1. tetragonal Cu<sub>2</sub>AgBr<sub>4</sub> (P-42m, no. 111), under 1 GPa: r2SCAN+rVV10 DOS within ~0.2 eV of E<sub>F</sub> 0.940 states/eV per atom